Within HSE06, RbLiO in Pnma is found to have a calculated band-gap energy of 3.8 eV.
In the lab, NaBeAs (Ni2In type, P63/mmc) shows a density of 3.16 g/cm³ (directly measured density). Within r2SCAN+rVV10, NaBeAs in P-6m2 is found to have a volumetric mass density of 3.15 g/cc, an energy relative to the most stable decomposition products of 25 meV atom⁻¹ and a cohesive energy per atom of 3.19 eV/atom.
lanthanum silver nickel oxide (La<sub>3</sub>AgNiO<sub>6</sub>) in #167 was studied in r²SCAN, where its site magnetic moment (max.) equals 1.61 μB, its μ<sub>0M</sub> equals 0.00 T and its energy change from FM to the most stable non-FM ordering equals -1 meV per magnetic atom.
SmO(OH) in #186 was studied in vdW-DF-cx, where its volumetric mass density equals 6.73 g/cc and its energy relative to the most stable decomposition products equals 148 meV atom⁻¹.
Within HSE06, yttrium zinc phosphide (YZn<sub>3</sub>P<sub>3</sub>) in #194 is found to have a formation enthalpy of -0.7 eV/atom.
vanadium manganese boride (VMn<sub>2</sub>B<sub>3</sub>) in #63 was studied in r²SCAN, where its net spin moment equals 0.7 μB per atom.
Within r2SCAN+rVV10, silver mercury tin sulfide (Ag<sub>2</sub>HgSnS<sub>4</sub>) in #10 is found to have a formation enthalpy of -0.3 eV/atom.
potassium barium chromium arsenide (K<sub>2</sub>BaCrAs<sub>2</sub>) in #12 was studied in r²SCAN, where its net spin moment equals 0.7 μB per atom.
Within r²SCAN, FeBeSi in I4mm is found to have a shear modulus of elasticity of 190 GPa and a modulus of elasticity of 440 GPa.
intermetallic CaIn<sub>2</sub>Sn in #123 was studied in r²SCAN, where its V/N equals 26 Å³/atom.
Within r2SCAN with independent particles and HSE06's gap, strontium titanium fluoride (SrTiF<sub>5</sub>) in #15 (gap: HSE06, wavelength: 589, thickness: 500) is found to have an ion-clamped dielectric constant within the independent-particle approximation (IPA) of 2.04.
intermetallic HfRhGa<sub>5</sub> in #123 was studied in r²SCAN, where its volumetric mass density equals 8.97 g/cc, its energy relative to the most stable decomposition products equals -5 meV atom⁻¹, its cohesive energy per atom equals 4.20 eV/atom and its D(E<sub>F</sub>) equals 0.30 per eV per atom.
potassium chromium sulfide (K<sub>4</sub>CrS<sub>3</sub>) in #9 was studied in r²SCAN, where its volumetric mass density equals 1.99 g/cc, its energy relative to the most stable decomposition products equals 91 meV atom⁻¹ and its cohesive energy per atom equals 3.09 eV/atom.
silver zinc vanadium oxide (AgZnVO<sub>4</sub>) in #7 was studied in PBEsol, where its formation enthalpy equals -1.6 eV/atom.
ytterbium scandium arsenide (YbScAs) in #189 (no spin) was studied in r²SCAN, where its V/N equals 22 Å³/atom.
HfTaB4 in P6/mmm was studied in r²SCAN, where its bulk elastic modulus equals 286 GPa.